Computed values

When tetrakis(dimethylamido)hafnium adsorbed on a full inhibitor layer of phenol (bound by phenol → C6H5O* + H*; 1.7 per nm²), less one molecule per cell, on a-Si3N4 with 4.3 NH2/nm² and 4.3 NH/nm² (supercell area of 1.16 nm²) is calculated with r²SCAN+rVV10 (remark: one patch of a glass that a learned potential made; the slab has a lower form), the shortest adsorbate–surface N–H distance (N of the adsorbate, H of the surface) is 2.07 Å, the shortest adsorbate–surface Hf–N distance (Hf of the adsorbate, N of the surface) is 2.59 Å, the h(Hf) of the precursor above the uppermost heavy atom of the unperturbed layer is -1.1 Å and the net Bader charge on the adsorbed molecule is -0.01 e. We ran r²SCAN+rVV10 on tetrakis(dimethylamido)hafnium adsorbed on a full inhibitor layer of butyl(dimethylamino)dimethylsilane (bound by SiMe2(nBu)(NMe2) + H* → SiC6H15* + C2H7N; 2.5 per nm²), less one molecule per cell, on a-HfO2 (6.7 OH/nm²) (supercell area of 1.19 nm²) (remark: one patch of a glass that a learned potential made) and found that its shortest adsorbate–surface N–H distance (N of the adsorbate, H of the surface) is 1.93 Å, its shortest adsorbate–surface Hf–O distance (Hf of the adsorbate, O of the surface) is 2.39 Å, its h(Hf) of the precursor above the uppermost heavy atom of the unperturbed layer is -0.1 Å and its net Bader charge on the adsorbed molecule is 0.04 e. When tetrakis(dimethylamido)zirconium adsorbed on a full inhibitor layer of acetylacetone (enol) (bound by Hacac + OH* → C5H7O2* + H2O; 3.0 per nm²), less one molecule per cell, on hydroxylated m-ZrO2(-111) surface (4.5 bridging OH/nm²) (supercell area of 1.33 nm²) is calculated with r²SCAN+rVV10 (remark: the reference layer relaxed to a lower form), the shortest adsorbate–surface N–H distance (N of the adsorbate, H of the surface) is 1.67 Å, the smallest separation between an Zr atom of the molecule and an O atom of an inhibitor is 2.57 Å, the h(Zr) of the precursor above the uppermost heavy atom of the unperturbed layer is -0.1 Å and the net Bader charge on the adsorbed molecule is 0.10 e. When tetrakis(ethylmethylamido)hafnium adsorbed on TiN(111), with a full layer of O in the places of the next N, and H on one O in three (1.62 nm² cell) is calculated with r²SCAN+rVV10, the shortest adsorbate–surface N–H distance (N of the adsorbate, H of the surface) is 1.81 Å, the max. Δd/d_0 of the molecule's Hf-N bonds on adsorption is 3 % and the net Bader charge on the adsorbed molecule is 0.10 e.